Computed values

4H-SiC in P63mc, platinum substitutional on carbon, 4H, C(k) site, q = +2 by r2SCAN -> distance between Pt and its 3 nearest Si neighbours 2.25 angstrom, spring constant along the Pt–Si axis for each of the 3 nearest Si atoms 13.7 eV/Å², 4th shortest Pt–Si interatomic distance 2.33 angstrom, bond-stretching force constant k between Pt and its 4th closest Si atom 10.0 eV/Å²